Calculated properties

* potassium- and Nb-codoped perovskite CaTiO3 (4 K for Ca, 4 Nb for Ti, 8 f.u.), one quasi-random cell, stress-free, space group P1: r²SCAN+rVV10 (remark: not checked against measurements) ⟨Nb–X⟩ bond length 1.970 Å, smallest nearest-neighbor distance around Nb 1.878 Å, effective co-ordination number of niobium 5.7, Δr_max(Nb) from the ideal site 0.15 Å, Δr_max(O) from the ideal site 0.45 Å